DFT results

TiCo2Pt intermetallic [No. 131], point defect H(i)⁰, cell size N_atoms = 32 / GGA-PBEsol / near-Fermi-level density of states (DOS, window half-width ≈ 0.4 eV) 0.949 states/eV per atom
AuAl7 [Fm-3m], Zn substituting for Al (next to 12 Al), 1 in 56 / r²SCAN (remark: doubtful) / near-Fermi-level density of states (DOS, window half-width ≈ 0.4 eV) 0.348 states/eV per atom
Ti2SbTe2 [R-3m], neutral Te interstitial, 35-atom cell / TM / near-Fermi-level density of states (DOS, window half-width ≈ 0.4 eV) 0.703 states/eV per atom
MoPt2 [Cmcm] / HSE / near-Fermi-level density of states (DOS, window half-width ≈ 0.4 eV) 0.410 states/eV per atom
ordered BaMg2Sn1.5Ge0.5 [No. 115], point defect V(Sn)⁰ (4-fold site), cell size N_atoms = 30 / r²SCAN / near-Fermi-level density of states (DOS, window half-width ≈ 0.4 eV) 0.260 states/eV per atom
CaPd6Bi intermetallic [No. 123], point defect Ti(Ca), 1 out of 4 / MS2 / near-Fermi-level density of states (DOS, window half-width ≈ 0.4 eV) 0.526 states/eV per atom
Au3In3BiSb2 [P3m1] / HSE (remark: doubtful) / near-Fermi-level density of states (DOS, window half-width ≈ 0.4 eV) 0.376 states/eV per atom
BaPt3Cu2 intermetallic [No. 191], point defect Cu(Pt)⁰, cell size N_atoms = 36 / r²SCAN+SOC / near-Fermi-level density of states (DOS, window half-width ≈ 0.4 eV) 0.449 states/eV per atom